{"compound": "extra Mg atom in amorphous SiO2 with one OH group per six Si", "system": "εF = Eg/2, referenced to the VBM", "method": "DD-PBE0 on r²SCAN geometries", "remark": "not checked against measurements; the glass is a bond-switching model", "most stable charge state [e]": 2}
{"compound": "interstitially incorporated K in amorphous Ga2O3", "system": "εF = Eg/2, referenced to the VBM", "method": "r²SCAN+rVV10 on r²SCAN geometries", "remark": "not checked against measurements; a learned potential made the glass", "most stable charge state [e]": 1}
{"compound": "an extra Be atom in amorphous Al2O3", "system": "Fermi level at mid-gap", "method": "DFT (r2SCAN)", "remark": "not checked against measurements; a learned potential made the glass", "most stable charge state [e]": 2}
{"compound": "silicon carbide", "space_group": "F-43m", "system": "C vacancy at the C-core Lomer dislocation, Burgers vector 1/2⟨110⟩, line along ⟨110⟩, glide plane (001), core structure: 5/7 ring, one defect per 12.3 Å of line", "method": "HSE06 on r²SCAN geometries", "remark": "not checked against measurements; the crystal between the cell's cores is strongly sheared", "stable q (core site, EF − EV = Eg/2) [e]": 2, "ground-state charge of the defect in bulk material away from the dislocation, EF at the middle of the band gap [e]": 2, "(+2/+1) transition level above the bulk valence band maximum for the defect at the dislocation core [eV]": 1.45, "(+1/0) transition level above the bulk valence band maximum for the defect at the dislocation core [eV]": 1.56, "(0/-1) transition level above the bulk valence band maximum for the defect at the dislocation core [eV]": 2.07, "+2/+1 charge-state transition energy in the bulk crystal, away from the dislocation, referenced to the bulk valence band edge [eV]": 1.75}
{"compound": "interstitial Na impurity in hydrogenated silicon carbonitride dielectric (amorphous SiCN:H, [H] = 39 at.%)", "system": "εF = Eg/2, referenced to the VBM", "method": "DFT (r2SCAN)", "remark": "not checked against measurements; the glass is a bond-switching model", "most stable charge state [e]": 1}
{"compound": "interstitially incorporated Co in amorphous HfSiO4", "system": "εF = Eg/2, referenced to the VBM", "method": "PBEsol on r²SCAN geometries", "remark": "not checked against measurements; a learned potential made the glass", "most stable charge state [e]": 1}
{"compound": "interstitially incorporated K in amorphous ZrSiO4", "system": "εF = Eg/2, referenced to the VBM", "method": "HSE06 on r²SCAN geometries", "remark": "not checked against measurements; a learned potential made the glass", "most stable charge state [e]": 1}
{"compound": "an extra Sr atom in amorphous InGaZnO4", "system": "Fermi level at mid-gap", "method": "DD-PBE0 on r²SCAN geometries", "remark": "not checked against measurements; a learned potential made the glass", "most stable charge state [e]": 2}
{"compound": "one additional Ca atom in an H-free amorphous SiOC network with 9% C", "system": "εF = Eg/2, referenced to the VBM", "method": "HSE06 on r²SCAN geometries", "remark": "not checked against measurements; the glass is a bond-switching model", "most stable charge state [e]": 2}
{"compound": "interstitial Mo atom in borosilicate glass with a B:Si ratio of 4:15", "system": "εF = Eg/2, referenced to the VBM", "method": "r²SCAN+rVV10 on r²SCAN geometries", "remark": "not checked against measurements; the glass is a bond-switching model", "most stable charge state [e]": 1}
{"compound": "interstitially incorporated K in amorphous Ta2O5", "system": "εF = Eg/2, referenced to the VBM", "method": "r²SCAN+rVV10 on r²SCAN geometries", "remark": "not checked against measurements; a learned potential made the glass", "most stable charge state [e]": 1}
{"compound": "interstitial Cd solute atom in organically modified silicate glass (SiCOH) with two methyl groups to every three Si", "system": "εF = Eg/2, referenced to the VBM", "method": "DFT (r2SCAN)", "remark": "not checked against measurements; the glass is a bond-switching model; no lower charge was tried", "most stable charge state [e]": 0.00}
{"compound": "added In atom in a-SiOCN (11% H)", "system": "εF = Eg/2, referenced to the VBM", "method": "HSE06 on r²SCAN geometries", "remark": "not checked against measurements; the glass is a bond-switching model", "most stable charge state [e]": 1}
{"compound": "Si-rich a-SiN:H (13% H) containing one added Al atom", "system": "εF = Eg/2, referenced to the VBM", "method": "DFT (r2SCAN)", "remark": "not checked against measurements; the glass is a bond-switching model", "most stable charge state [e]": 1}
{"compound": "silicon", "space_group": "Fd-3m", "system": "Au dopant on the Si lattice site at the Shockley partial with 30° between its line and Burgers vector, Burgers vector 1/6⟨112⟩, line along ⟨110⟩, glide plane (111), core structure: glide set, with its core atoms paired along the line, one defect per 15.4 Å of line", "method": "HSE06 on r²SCAN geometries", "remark": "not checked against measurements", "stable q (core site, EF − EV = Eg/2) [e]": -1, "ground-state charge of the defect in bulk material away from the dislocation, EF at the middle of the band gap [e]": 0.00, "(0/-1) transition level above the bulk valence band maximum for the defect at the dislocation core [eV]": 0.44, "+1/0 charge-state transition energy in the bulk crystal, away from the dislocation, referenced to the bulk valence band edge [eV]": 0.26, "0/-1 charge-state transition energy in the bulk crystal, away from the dislocation, referenced to the bulk valence band edge [eV]": 0.67}
{"compound": "interstitially incorporated Ru in amorphous Nb2O5", "system": "εF = Eg/2, referenced to the VBM", "method": "HSE06 on r²SCAN geometries", "remark": "not checked against measurements; a learned potential made the glass", "most stable charge state [e]": 3}